First-principles data

Calculations on the second intermediate in the aqueous cleavage of the Si-O bond of SiF3-OSiH3 (a cluster model of SiO2) by HF2⁻ (6 further explicit waters, etchant at 1 mol/L, associative path; at this point: adduct) with ωB97M-V/SMD//B3LYP-D4 yield a Si-O Wiberg bond order (bond to the leaving group) of 0.50, an intrinsic atomic orbital charge on the central Si of 1.98 e and an intrinsic atomic orbital charge on the leaving O of -0.99 e.
Calculations on TS1 for Si–O bond cleavage in Si(OSiH3)F2-OSiH3 (SiO2 cluster model) by aqueous HF2⁻ (1 further explicit water, etchant at 1 mol/L, associative path; at this point: Si-F forms) with ωB97M-V/SMD//B3LYP-D4 yield a Si-O Wiberg bond order (bond to the leaving group) of 0.75, an intrinsic atomic orbital charge on the central Si of 2.03 e, an intrinsic atomic orbital charge on the leaving O of -1.02 e and a Si-F Wiberg bond order (forming bond) of 0.17.